First-principles data

Crystal, Symmetry, System, Functional, Result
alpha-Bi2O5Se, -, ε_biax = +4.5% in the (001) plane, SevenNet-l3i5+D3(BJ) (machine-learned potential), E_strain 12.78 meV atom⁻¹; ⟨σ_∥⟩ (tension positive) 2.494 GPa
Ag3Pt2, Immm, -, LDA, formation energy per atom 0.05 eV atom⁻¹